DFT results

HSE06 run on LiNbWO₆ (space group P4̄2₁m, No. 113) finished: net moment = 0.00 μB/atom